compound	symmetry	case	theory	result
HfNa<sub>2</sub>Te<sub>2</sub>S	C2/m	-	r2SCAN+rVV10	formation energy from the elements -1.28 eV per atom
Ir<sub>4</sub>La<sub>3</sub>Ge<sub>4</sub>	Immm	-	DFT (r2SCAN)	G 52.4 GPa; elastic modulus 139 GPa; Poisson's ratio ν 0.33; density 10.8 g/cm³; incompressibility K 132 GPa; universal elastic anisotropy index 0.20
Fe<sub>3</sub>CrNb<sub>2</sub>	R-3m	-	DFT (r2SCAN)	G 86.5 GPa; elastic modulus 221 GPa; Poisson's ratio ν 0.28; density 8.26 g/cm³; incompressibility K 167 GPa; universal elastic anisotropy index 0.14
Bi<sub>2</sub>Ba<sub>6</sub>SbI<sub>3</sub>	C2/m	Mössbauer signal from 121Sb nuclei	r2SCAN+rVV10	isomer shift at Sb nuclei (InSb standard) 1.16 mm/s; nuclear quadrupole coupling constant of antimony -2.14 mm/s; antimony electric field gradient (V<sub>zz</sub>) 4.87 ×10²¹ V/m²; Sb quadrupolar asymmetry parameter η<sub>Q</sub> 0.00
Cu<sub>3</sub>Pd<sub>2</sub>La	Cmmm	-	DFT (r2SCAN)	C44 45.3 GPa; C55 45.4 GPa; C66 44.9 GPa
CaZnV2O6	P-1	-	r2SCAN+U shifted to the HSE06 gap	calculated offset of the absorption onset above the band gap 0.06 eV; direct-transition absorption onset at α = 10 × 10⁴ cm⁻¹ 2.72 eV; direct optical absorption coefficient α at λ = 589 nm 0.00 per μm; photovoltaic efficiency limit of a 0.5 μm film from direct optical transitions 11.4 %
ZnHoCsTe<sub>3</sub>	Cmcm	-	r2SCAN+rVV10	average Bader volume per Cs atom 38.9 Å3; average Bader volume per Ho atom 17.1 Å3; average Bader volume per Zn atom 16.3 Å3; average Bader volume per Te atom 46.4 Å3
SnGa<sub>3</sub>Zn<sub>4</sub>Ca<sub>2</sub>	P-4m2	-	DFT (r2SCAN)	DOS at E<sub>F</sub> with SOC 0.29 per eV per atom
Rh<sub>2</sub>MgLaSi<sub>2</sub>	P-3m1	-	DFT (r2SCAN)	Bader partial charge averaged over La sites 1.55 e; Bader partial charge averaged over Mg sites 1.61 e; Bader partial charge averaged over Rh sites -1.37 e; Bader partial charge averaged over Si sites -0.21 e
SrCu2P2	P4/nmm	-	DFT (r2SCAN)	interband imaginary permittivity ε″ at 3 eV 11; interband imaginary permittivity ε″ at 5 eV 8.7
Zn<sub>6</sub>La<sub>5</sub>Sr	Cmmm	-	DFT (r2SCAN)	cell volume per atom 26.8 Å³ per atom
YLaPTe	R3m	-	r2SCAN+rVV10	electronic density of states at the Fermi level N(E<sub>F</sub>) 0.56 per eV per atom